DFT results

Q: What does PBEsol give for O atoms randomly occupying interstitial sites in Cu in Fm-3m, No. 225 (5.8 per 100 lattice sites)?
A: The r.m.s. atomic displacement √⟨u²⟩ relative to the lattice sites is 0.12 Å, the largest principal strain against the perfect crystal at equal volume (in any cell, uncertain by up to 2 points) is 0.6 % and the average number of Cu neighbors per interstitial atom is 6.